Computed values

crystal  symmetry  case  method  remark  result
epsilon-InSe  P-6m2  Nb substituting for Se (site 2 of 2), 1 in 16  rVV10  doubtful: the moment doesn't fit the electron count, so bands are partly filled on this k-mesh  total spin magnetic moment of the cell 0.778 μB; highest spin moment of any atom 0.247 μB
K2CuVS4  Fddd  (100) surface, 6.7 Å film  HSEsol  doubtful  ionisation energy 4.2 eV
Al3 Ti2  -  (100)-oriented slab, thickness ≈ 8 Å, indexed as {110} in the underlying cubic cell, Si substituted for the outermost Al  PBEsol  -  vacuum work function 3.9 eV
cubic Co3 Ni1(111)  Pm-3m  6.0 Å thin film  mBEEF  doubtful: it includes the strain energy of another functional's geometry  specific surface energy 2.2 J/m2
V2WRh  P4/mmm  (110) surface, 4.3 Å film  LDA  -  vacuum work function 4.5 eV
monoclinic S4 Te2 W3  Cm  Bi substituting for Te (site 1 of 2), 1/6 substitution  rVV10  -  energy of substitution 1.4 eV
1T-TaS2  -  Ti substituting for Ta, 1/9 substitution  r2SCAN+D3(BJ)  -  energy of substitution -1.1 eV
BaMgPtGe2  I-4m2  (100) surface, 6.6 Å film  HSE06  doubtful: it includes the strain energy of another functional's geometry  specific surface energy 0.9 J/m2